Computed values

At the DFT-PBEsol level, CaMgPd2H6 in R32 shows a net magnetic moment of 0.00 μB/atom.
According to DFT-PBEsol, orthorhombic Ni₃CoLuP₂ in Pmn2₁ has a volume of 12.1 Å³/atom.
According to hybrid DFT (HSE06), triclinic CrBaF₈ in P1̄ has a calculated least direct gap of 1.47 eV.
At the hybrid DFT (HSE06) level, monoclinic antimony sulfochloride in C2/m shows a calculated band gap of 2.06 eV.
At the r2SCAN+rVV10 level, rhombohedral Tl₃Hg₈Sr₃Te₂ in R3̄m shows a net magnetic moment of 0.00 μB/atom.
At the DFT (r2SCAN) level, orthorhombic AgKO in Cmme shows a calculated band gap of 1.83 eV.
According to DFT (r2SCAN), tetragonal AlCu₂RuSi in P4/nmm (element: Al) has a mean screening shift of Al 2p3/2 of 0.43 eV.
According to PBEsol with the coupling to phonons, rhombohedral Cu₃Li₂Si in R3̄m has a Sommerfeld coefficient γ of 7.62 mJ/(mol K²).
According to DFT (r2SCAN), rhombohedral W₃Sr₂Rb₂O₁₂ in R3̄m has an electronic permittivity of 4.00, a lowest optical vibration at Γ of -22 cm⁻¹ and a highest vibration at Γ, with the longitudinal shift of 955 cm⁻¹.
According to DFT-PBEsol, CsCl-type HgLi in Pm3̄m has a logarithmic mean energy of the phonons that couple of 8.0 meV, a London penetration depth without defects of 29 nm, a coherence length without defects of 1214 nm and a product of λ and the phonons' mean square energy of 152 meV².
At the an optimally tuned hybrid (PBE-based, with a spin-orbit correction) level, Ruddlesden–Popper Ta₂SrLi₂O₇ in I4/mmm shows a calculated excess of the least direct gap over the band gap, by the optimally tuned hybrid of 0.40 eV.
According to DFT (r2SCAN), tetragonal RbB₅C in P4mm has a volume of 10.4 Å³/atom.
According to HSE06+D3, Hg2HfCl6 in P-1 has a calculated band gap of 3.14 eV.
According to DFT-PBEsol, hexagonal SrNaBr₃ in P6₃mc has a formation energy of -1.85 eV/atom.
According to Boltzmann equation in PET-OMat, on a structure that the potential relaxed and DFT didn't, hexagonal Sr₃CoC₃N₃ in P6₃/m (temperature: 300) has a mean lattice thermal conductivity at 300 K by the Boltzmann equation in a learned potential of 1.24 W/(m K), a lattice thermal conductivity in its best direction at 300 K by the Boltzmann equation in a learned potential of 1.66 W/(m K), a lattice thermal conductivity in its worst direction at 300 K by the Boltzmann equation in a learned potential of 1.03 W/(m K), a ratio of the best direction's lattice thermal conductivity to the worst's at 300 K by the Boltzmann equation in a learned potential of 1.62, a mean lattice thermal conductivity with one isotope of each element at 300 K by the Boltzmann equation in a learned potential of 1.24 W/(m K) and a mean width of the phonons, as a share of their frequency, at 300 K by the Boltzmann equation in a learned potential of 7.0 %.
At the r2SCAN+rVV10 level, CrSCl in I41md shows a hole mass in the heaviest direction of 9.93 mₑ, a holes' distance to the next band at their edge of 0.12 eV, an electrons' least distance to the next band, among the states near their edge of 0.00 eV and a holes' least distance to the next band, among the states near their edge of 0.00 eV.